Calculations on Ru₃ZnSi₂ [P4/mmm, No. 123] with r2SCAN+SOC yield a density of electronic states g(E) within roughly 0.4 eV on either side of the Fermi level of 0.528 states/eV per atom. With r2SCAN, we obtain for Sc₂Ga₂AlAs₅ [I4̄m2, No. 119] a theoretical minimum vertical band gap of 1.100 eV. Calculations on NiCoAl [Cmcm, No. 63] with r2SCAN yield an aggregate compressional wave velocity V_P of 6.489 km/s, a speed of sound (shear waves, polycrystal) of 3.490 km/s and a Debye characteristic temperature from elastic data of 514.2 K. With HISS+SOC, we obtain for In₂Al₅Sb₇ [I4̄m2, No. 119] a theoretical energy gap of 1.54 eV. Calculations on GaAl₂NP₂ [Cm, No. 8] with RPA@r2SCAN yield a formation enthalpy of -0.76 eV per atom. Calculations on ordered CsSrSb₀.₅As₀.₅ [P4mm, No. 99] with PET-OMAD-S (machine-learned potential) (remark: without LO-TO splitting) yield a highest phonon wavenumber at q = 0 (without LO–TO splitting) of 145 1/cm. Calculations on Hf₃Zn₂CdGa₆ [C2/m, No. 12] with N12 yield a density of electronic states g(E) within roughly 0.4 eV on either side of the Fermi level of 0.295 states/eV per atom and a HfZnGa₂–HfCdGa₂ mixing energy (P4/mmm endmembers as reference) of 9.220 meV/atom. With HSE06, we obtain for CaLaN₄ [C2, No. 5] a theoretical energy gap of 0.00 eV. Calculations on PtSeO₄ [I4̄, No. 82] with PBEsol yield a softest optical mode frequency at q = 0 (negative if unstable) of 168.5 1/cm. Calculations on ordered Cd₀.₅Hg₀.₂₅Zn₀.₂₅Te₀.₇₅S₀.₂₅ [Pmm2, No. 25] with SevenNet-l3i5 (machine-learned potential) yield a formation enthalpy of -0.40 eV per atom. With PET-OMat-S (machine-learned potential), we obtain for WCuSe₂ [P6₃mc, No. 186] a cell volume per atom of 18.2 Å^3/atom. Calculations on PdAu₂In [P4/mmm, No. 123] with r2SCAN yield a 300 K lattice-scattering resistivity in the basal plane of 11.97 μΩ-cm, a phonon-limited electrical resistivity ρ_c at 300 K of 17.10 μΩ-cm, a λ of 0.489 and a mean free path of electrons at 300 K of 8.051 nm.